First-principles data

crystal & case & theory & remark & quadrupole coupling C_Q of ⁶⁷Zn [MHz] \\
\hline
low-density non-crystalline InGaZnO4 (mass density 4.75 g/cm³) & Zn atom (bonded to 3 O; to 4 O without the defect; 2.94 Å from the defect) at interstitial H (charge +1; as a hydroxyl; nearest metals Ga at 2.4 Å, In at 2.7 Å, Zn at 2.9 Å, In at 2.9 Å and Zn at 3.2 Å) & HSE06 on r²SCAN geometries & such values missed their lab check; a learned potential made the glass & 49.1 \\